{"compound": "MgPb4Se3S2", "space_group": "Immm", "method": "PET-MAD-S 1.6 (machine-learned potential)", "remark": "doubtful: the cell and its end members may not have kept one structure", "energy of mixing from MgPb4S5 and MgPb4Se5 in the Immm structure [meV/atom]": 8.310}